Computed values

delta′-NbN (P6<sub>3</sub>/mmc, No. 194); optB86b-vdW (remark: doubtful: it includes the strain energy of another functional's geometry); ΔE<sub>f</sub>: -1.37 eV atom⁻¹ [expt.: NbN (phase not stated): formation enthalpy = -56.2 kcal/mol (298 K)]
ilmenite TiFeO3 (R-3); rSCAN (remark: doubtful: it includes the strain energy of another functional's geometry); ΔE<sub>f</sub>: -2.59 eV atom⁻¹ [expt.: formation enthalpy = -1231.3 kJ/mol (ilmenite, 298 K)]
monoclinic Zn<sub>2</sub>PBr (P2, No. 3); LDA (remark: doubtful: it includes the strain energy of another functional's geometry); ΔE<sub>f</sub>: -0.43 eV atom⁻¹
rhombohedral CdSnGe<sub>2</sub>Te<sub>2</sub> (R3m, No. 160), isolated sheet, 1 layer; MACE-MPA-0 (machine-learned potential) (remark: doubtful: it includes the strain energy of another functional's geometry); ΔE<sub>f</sub>: -0.04 eV atom⁻¹
MoReS4 (Pmma), sheet, 1 layer; PET-OMat-S (machine-learned potential) (remark: doubtful: it includes the strain energy of another functional's geometry); ΔE<sub>f</sub>: -0.63 eV atom⁻¹
PbSb2O6 (P-31m); MS2 (remark: doubtful: it includes the strain energy of another functional's geometry); ΔE<sub>f</sub>: -1.47 eV atom⁻¹
cubic YTh<sub>3</sub>N<sub>4</sub> (Pm-3m, No. 221); PET-MAD-S 1.6 (machine-learned potential); ΔE<sub>f</sub>: -1.81 eV atom⁻¹
orthorhombic Cd<sub>3</sub>In (Immm, No. 71); PET-OMAD-S (machine-learned potential); ΔE<sub>f</sub>: 0.03 eV atom⁻¹